compound; case; theory; remark; result
HfF4 adsorbed on TiN(111), with a full layer of NH in the places of the next N; coverage 1.08 per nm², intact; vdW-DF2; an idealized termination; shortest bond from adsorbate Hf to surface N 2.41 angstrom
Hf(HI)(NH) adsorbed on the Hf/N-terminated HfN(100) surface; -; rev-vdW-DF2; "the program warned about an electronic state; some starts fell apart, so it may be short-lived"; "shortest Hf–N bond length between adsorbate and surface 2.10 angstrom; shortest bond from adsorbate Hf to surface Hf 3.07 angstrom; shortest I–Hf bond length between adsorbate and surface 3.35 angstrom; shortest N–Hf bond length between adsorbate and surface 2.09 angstrom; hafnium–iodine bond length in the adsorbate 2.85 angstrom; iodine–hydrogen bond length in the adsorbate 1.94 angstrom"